Simulation summary

Calculations on Fe₄IrCoSi₂ (P4̄m2) with mBEEF yield an electronic density of states near the Fermi level (within about 0.4 eV) of 0.308 states/eV per atom, a spin polarization near the Fermi level of 38.75 % and a highest spin magnetic moment among all atomic sites of 2.895 μB.
Calculations on a Bi-for-In substitution (Bi_In) in Hf₃InN₂ (P6₃/mmc) (1 in 6) with DFT (r2SCAN) yield an electronic density of states near the Fermi level (within about 0.4 eV) of 0.312 states/eV per atom.